At the r2SCAN level, the (10-11) surface of Y6Hf7P14 (R-3) shows an E_surf of 1.07 J m⁻².

According to r2SCAN+rVV10, the Na5WSbSe8(130) surface (C2, No. 5) has an E_surf of 0.30 J m⁻².

According to r2SCAN+rVV10, the (101) surface of Li2ZnSe2 (Pmm2) (remark: may be polar) has an E_surf of 0.57 J m⁻².

At the r2SCAN level, the (110) face of SrInNb2O6 (strontium indium niobium oxide) (Fm-3m, No. 225) shows an E_surf of 0.95 J m⁻².

According to r2SCAN, the (0001) surface of CdSb2O6 (P312) has an E_surf of 1.11 J m⁻².

At the r2SCAN level, the KIrSeS(01-13) surface (P-3m1, No. 164) (remark: may be polar) shows an E_surf of 0.63 J m⁻².

At the r2SCAN+rVV10 level, the (0001) face of Cs2Zr5N6 (cesium zirconium nitride) (P-3, No. 147) shows an E_surf of 0.07 J m⁻².

At the PBEsol level, the (110) face of Ni9As8 (nickel arsenide) (Fm-3m, No. 225) (no spin) shows an E_surf of 1.09 J m⁻².